DFT results

With r2SCAN+rVV10//rev-vdW-DF2, we obtain for the elementary step cyclo[CH₂CH₂CHCHCH]* → CpH* + H* over Mo(111) (remark: the same calculation in rev-vdW-DF2 missed its lab check) a transition-state energy relative to the adsorbed reactant of 0.21 eV. With rev-vdW-DF2, we obtain for MgCp2 adsorbed on bare TiN(100) (coverage 0.86 per nm², intact) (remark: the same calculation in r2SCAN+rVV10 missed its lab check; the program warned about an electronic state) an adsorption energy (negative if bound) of -0.68 eV. With LAK on r2SCAN geometries, we obtain for an In atom (neighbours O at 2.09, 2.14, 2.16, 2.17, 2.25 and 2.30 Å; nearest metal Zn at 2.91 Å; 4.92 Å from the defect) at an O vacancy (charge +1; the missing O was bonded to 2 In and 1 Ga; nearest metals In at 2.0 Å, In at 2.1 Å, Ga at 2.8 Å, Zn at 3.7 Å and Ga at 3.8 Å) in a-InGaZnO (In:Ga:Zn = 2:1:1) (remark: not checked against measurements; a learned potential made the glass; the isotropic part lacks core polarization; this form is never the stable one in HSE06) a Fermi contact term for ¹¹⁵In of 17.3 MHz, a ¹¹⁵In A-tensor principal value (smallest by absolute value) of 16.3 MHz, a ¹¹⁵In A-tensor principal value (middle by absolute value) of 16.5 MHz and a principal ¹¹⁵In hyperfine coupling constant of greatest magnitude of 19.2 MHz. Calculations on substitutional N on the Si site at the (4,2) single Shockley stacking fault on the (0001) plane in carborundum (space group P6₃mc) (6H polytype, Zhdanov numbers counted towards the Si face, charge +1) with HSE06 on r2SCAN geometries (remark: not checked against measurements) yield a dopant segregation energy at the site closest to the fault plane, taken from the side of the polar fault with the lower dopant energy, negative values meaning segregation is favored of 0.106 eV and a dopant segregation energy at the most favorable site near the fault, taken from the side of the polar fault with the lower dopant energy, negative values meaning segregation is favored of 0.054 eV. With rev-vdW-DF2, we obtain for the elementary step Al(C₂H₅)₂Cl* + * → Al(C₂H₅)₂* + Cl* on Al₃Ta(110) with Al termination (remark: this method missed its lab check) a transition-state energy relative to the adsorbed reactant of 0.51 eV and an E_TS − E(gas-phase reactant) of -1.20 eV. Calculations on a Hf atom (bonded to 4 Br, and to 3 O of the surface) of intact adsorbed HfBr4 on Al₂O₃ (amorphous, 7.2 surface OH per nm²) (coverage 0.90 per nm²) with r2SCAN ΔSCF on r2SCAN+rVV10 geometries (remark: its lab check passed, but had no case like this; one small patch, and a learned potential made the glass; the surface is metastable, as it has a lower form; its calibration, in a metal, may not carry over; a bond of the surface opens; less sure for a transition metal in a compound) yield a Hf 4f7/2 BE (vs. E_vac of the adsorbate-free surface, one-point calibration to experiment) of 22.11 eV. Calculations on gaseous AlFCl⁻ (singlet, anion of: chlorofluoroaluminium) with ωB97X-D3(BJ) yield an Al-F internuclear distance of 1.724 Å, an Al-Cl internuclear distance of 2.303 Å and a chlorine–aluminum–fluorine angle of 99 deg. With r2SCAN, we obtain for one N atom replacing one O atom in amorphous In-Ga-Zn oxide (In:Ga:Zn atomic ratio 1:4:1) (at an O site originally bonded to Ga at 1.82 Å, Ga at 2.03 Å, Ga at 2.18 Å, In at 2.34 Å, Fermi level at the conduction band minimum, against ½N2 and ½O2) (remark: a learned potential made the glass; not checked against measurements, and a related check on crystals missed; a single hole may be bound too weakly; one site in one model) a formation energy in charge state 0 of 4.70 eV. Calculations on the reaction Ru(EtCp)(NC4H4) → Ru(EtCp)* + NC4H4* (Ru(EtCp)(NC4H4) = (ethylcyclopentadienyl)(pyrrolyl)ruthenium) at a full inhibitor layer of acetic acid (bound by AcOH → C2H3O2* + ½ H2; 7.6 per nm²) on bare Ru(0001) (1.57 nm² cell, gas at 10 Pa) with transition-state theory on optB88-vdW//r2SCAN+rVV10 (remark: not checked against measurements; a structure isn't fully relaxed; a surface atom is drawn up, over an unknown barrier; from a constrained structure, not a true saddle; its electronic state is in doubt; the inhibitors move aside, over an unknown barrier; with estimated vibrations) yield a log10 of the forward rate constant from the adsorbed state (s⁻¹) at 250 °C of -61.5. Calculations on the Σ17 (334)[1-10] symmetric tilt grain boundary in CsCl-type IrAl with PBEsol + Landauer transport (remark: the same calculation in r2SCAN missed its lab check on pure metals' clean boundaries; may not be converged) yield a specific resistance (resistance × area) of 8.67 fΩ m², an average reflection probability R of 73.9 % and a Landauer conductance divided by cross-sectional area of 0.08524 ×10¹⁵ S/m². With LC-ωPBE, we obtain for an As dangling bond, one As, one Ga and one In backbond, near the Al₂O₃/In₀.₅Ga₀.₅As(001) interface with As-terminated In₀.₅Ga₀.₅As (1.4 Å into the In0.5Ga0.5As from interface 2, the lower As-terminated (001) face of In0.5Ga0.5As against Al2O3, total charge 0, reaction: among the atoms of As• + H2O, a step that breaks O-H and forms As-H) (remark: one path at one site in one model; a more direct path may be much lower; the reactants have a lower arrangement; not checked against measurements) an E_TS − E_IS of 0.25 eV. Calculations on bond cleavage in MoO₂(NH)Cl* yielding MoO₂NCl* and H* on the Mo/N-terminated (001) facet of β-phase Mo₂N with harmonic transition-state theory on rev-vdW-DF2 (remark: this method missed its lab check on barriers; the program warned about an electronic state) yield a log10 k_fwd (s⁻¹) at 200 °C of 0.2, a log10 k_fwd (s⁻¹) at 300 °C of 2.5 and a log10 k_fwd (s⁻¹) at 400 °C of 4.1. With LAK on r2SCAN geometries, we obtain for an O atom (of a hydroxyl; neighbours Ga at 1.97 Å (which has 5 O), Ga at 1.99 Å (6 O); H at 0.970 Å; 0.97 Å from the defect) at interstitial H (charge +1; as a hydroxyl; nearest metals Ga at 2.5 Å, Ga at 2.5 Å, Ga at 2.7 Å, Ga at 3.3 Å and Ga at 3.5 Å) in amorphous In-Ga oxide (In:Ga = 1:2) (remark: such values missed their lab check; a learned potential made the glass) a ¹⁷O QCC (C_Q) of -6.47 MHz and an EFG asymmetry parameter η of 0.37. Calculations on an O atom (bonded to 2 In and 1 Zn at 1.92 to 2.11 Å) in a-InGaZnO (In:Ga:Zn = 10:1:1) (defect-free, quenched sample 3) with r2SCAN (remark: such values missed their lab check; a learned potential made the glass) yield a ¹⁷O QCC (C_Q) of 5.61 MHz and an EFG asymmetry parameter η of 0.16. Calculations on a vacancy on the B sublattice (V_B) in c-boron nitride (charge -2, spin 1/2, about C3v symmetry) with PBEsol on HSE06 geometries (remark: not a gapped ground state in this method) yield a summed spin population Σρ(B) of 0.02 electrons and a summed spin population Σρ(N) of 0.98 electrons. Calculations on tetrakis(dimethylamido)zirconium adsorbed on a full inhibitor layer of bis(dimethylamino)dimethylsilane (bound by SiMe2(NMe2)2 → SiC4H12N* + C2H6N*; 1.3 per nm²) on clean W(110) (1.48 nm² cell) with r2SCAN+rVV10 (remark: not checked against measurements) yield an energy of molecular adsorption, with negative values meaning bound of -0.80 eV. With rev-vdW-DF2, we obtain for AlH2(dmap) adsorbed on Cu(111) (dmap: 1-dimethylamino-2-propoxide) (remark: some starts fell apart, so it may be short-lived) an adsorption-induced change in zero-point energy of 0.01 eV, a net atoms-in-molecules (AIM) charge of the adsorbate of 0.34 e, a ΔΦ_ads at an area of 0.9 nm² per adsorbate of -1.73 eV and an ω_max of the adsorbate (harmonic) of 3045 cm-1. Calculations on Zn on the In site (Zn_In) in indium gallium zinc oxide (space group P2/m) (with its cations ordered, on the In site with 6 O neighbours at a mean 2.19 Å, net spin 2 μB at charge +1 and 1 μB at charge 0) with HISS (remark: one vibration describes it poorly; from an extrapolated curve; such values missed their lab check) yield a Huang-Rhys parameter for charge state +1, from the relaxed geometry of charge state 0 of 41. With ωB97M-V//ωB97X-D3(BJ), we obtain for the gas-phase dissociation GaBr3(NCMe) → GaBr2(NCMe) + Br (NCMe: acetonitrile) (remark: not checked against measurements) a D_0 of 3.68 eV. Calculations on the reaction O-H* + HfCl4 → O-HfCl3* + HCl at a full inhibitor layer of 3-hexyne (bound by hexyne + H* → C6H11*; 2.5 per nm²) on a-HfO₂ with an OH site density of 6.7 sites/nm² (1.19 nm² cell, gas at 10 Pa) with transition-state theory on optB88-vdW//r2SCAN+rVV10 (remark: not checked against measurements; includes a rearrangement of the surface; one patch of a glass that a learned potential made; with estimated vibrations) yield an Arrhenius activation energy at 250 °C, relative to the adsorbed state of 1.08 eV, a log10 of the forward rate constant from the adsorbed state (s⁻¹) at 250 °C of 2.7, a lg(k_rev/s⁻¹), T = 250 °C of 10.4 and a log10 of the reactive uptake coefficient at 250 °C of -1.6. Calculations on TiO₂:Al,F (rutile, 1 Al_Ti + 1 F_O in 8 f.u.) (lowest arrangement found, (001) film at +2% biaxial strain, space group Cm) with PBEsol (remark: not checked against measurements) yield a lowest Γ-point optical phonon frequency (24-atom cell, no LO-TO splitting) of 18 cm-1 and a highest zone-centre optical phonon frequency in the 24-atom cell without LO-TO splitting of 790 cm-1. With r2SCAN-D4//ωB97X-D3(BJ), we obtain for gaseous MoF4 (remark: the singlet is spin-contaminated, so the true gap may be twice this) a singlet–triplet gap (E_S − E_T) of 48.9 kJ mol⁻¹. Calculations on an O atom (bonded to 3 In; to 3 In and 1 Ga without the defect; 2.32 Å from the defect) at an O vacancy holding one H (charge +1; as H on metal; the missing O was bonded to 2 In and 2 Ga; nearest metals In at 2.2 Å, Ga at 2.4 Å, Ga at 2.4 Å, In at 2.8 Å and Ga at 3.4 Å) in amorphous indium gallium oxide with an atomic In:Ga ratio of 1:1 with r2SCAN (remark: not checked against measurements; a learned potential made the glass; without the cell's charged background, about 0.2 eV higher per unit of positive charge; with the core hole its sign may differ) yield an initial-state oxygen 1s core-electron binding energy minus its mean value in the film without defects of 0.04 eV and a defect-induced initial-state shift in the O 1s binding energy of the same atom of -0.12 eV. Calculations on interstitial H in amorphous Ga-Zn oxide (Ga:Zn = 1:1) (charge +1, as a hydroxyl whose O is bonded to Ga at 1.86 Å, Zn at 2.02 Å, with the next O 1.77 Å from H) with r2SCAN (remark: a learned potential made the glass; this method's wavenumbers just missed their lab check) yield a harmonic ν(O-H) of 3283 cm-1, an interatomic distance of the O–H bond of 0.986 Å and a net charge on H by Bader partitioning of 0.60 e.